langasite-type Ca3Al3Si2NbO14, Co(Al), 1 in every 6 substituted by r2SCAN+rVV10 -> net spin magnetization integrated over the cell 4 μ_B, maximum local spin moment 2.947 μ_B
double perovskite Y2CoMnO6, (010)-oriented surface, 11.1 Å slab by r2SCAN -> ionization energy 5.03 eV